TaNaF6 (#132) | rSCAN (remark: doubtful: it includes the strain energy of another functional's geometry) | formation enthalpy: -3.46 eV atom⁻¹
shandite-type In2Ni3Se2, at p = 4 GPa | SevenNet-0 (machine-learned potential) | average volume per atom: 16.7 A^3/atom
CaBa3Se4 (#65) | PET-OMAD-S (machine-learned potential) | polycrystalline shear modulus in the Voigt-Reuss-Hill approximation: 23.16 GPa | Hill-averaged Young's modulus: 58.38 GPa | ν (Hill average): 0.260 | longitudinal sound velocity vl (polycrystalline): 3.837 km s⁻¹ | shear sound speed (polycrystalline): 2.184 km s⁻¹ | Debye characteristic temperature from elastic data: 225.7 K
AuRb2H (#166) | DFT (PBEsol) | low-frequency dielectric constant: 8.2
Mg2Si (#129) | r2SCAN meta-GGA | DOS near EF (about ±0.2 eV): 0.255 states/eV per atom | ħω_p (directional average): 3.942 eV | intraband plasma frequency ωp (E ∥ ab): 4.368 eV | free-carrier plasma energy in the c direction: 2.908 eV | (ρλ)_avg over directions: 21.93 10⁻¹⁶ Ω m² | basal-plane ρλ: 18.16 10⁻¹⁶ Ω m²
Au2Be (#139) | DFT (PBEsol) | formation enthalpy: -0.18 eV atom⁻¹
SnLa3 (#221) | PET-OMAD-S (machine-learned potential) | bulk modulus: 47 GPa
CaIrPtO6 (P312) | r2SCAN meta-GGA | formation enthalpy: -1.31 eV atom⁻¹
TaRbF3 (#221), biaxial ε∥ = -1.5%, (001) plane | r2SCAN meta-GGA | average volume per atom: 15.8 A^3/atom
Rb2TeO4 (#121) | SevenNet-0+D3(BJ) (machine-learned potential) | average volume per atom: 29.3 A^3/atom
ZrMgSi (P-6m2) | PET-OMAD-S (machine-learned potential) (remark: doubtful: it relaxed to a cell whose proportions differ from the given one's by over 8%) | polycrystalline shear modulus in the Voigt-Reuss-Hill approximation: 55.73 GPa | Hill-averaged Young's modulus: 140.6 GPa | elastic modulus C11: 176.8 GPa | elastic modulus C12: 64.65 GPa | elastic modulus C13: 71.08 GPa | elastic modulus C33: 126.4 GPa
NiCoGe4 (#166), at p = 2.5 GPa | DFT (PBEsol) | theoretical band gap: 0.00 eV
Au2Sr2PAs (#187) | vdW-DF-C09 | formation enthalpy: -0.97 eV atom⁻¹
CoMoEuP2 (#119) | DFT (PBEsol) | softest optical mode frequency at q = 0 (negative if unstable): 107.9 1/cm
MoCrV10 (#12) | DFT (PBEsol) (remark: doubtful: it relaxed to a cell whose proportions differ from the given one's by over 8%) | DOS near EF (about ±0.4 eV): 1.386 states/eV per atom | polycrystalline shear modulus in the Voigt-Reuss-Hill approximation: 43.35 GPa | Hill-averaged Young's modulus: 121.6 GPa | frequency of the highest optical mode at Γ in the computed cell: 296.0 1/cm | mixing energy relative to V5Cr and V5Mo in the Cmmm structure: 4.793 meV/atom | ν (Hill average): 0.403
BiSnAu (#156) | r2SCAN meta-GGA | theoretical band gap: 0.00 eV